DFT results

At the rev-vdW-DF2 level, ReSeTe [P-1] shows an orientationally averaged effective hole mass (harmonic average) of 0.561 m_e.
At the r²SCAN+D3(BJ) level, C3H6N8 [P-1] (at 0.5 GPa) (remark: doubtful) shows an orientationally averaged effective hole mass (harmonic average) of 2.615 m_e.